Computed values

Within r2SCAN+rVV10, the neutral Ti vacancy in Ti2PbO6 (space group C2/m) (Ti-rich regime) is found to have a formation energy of 13.65 eV.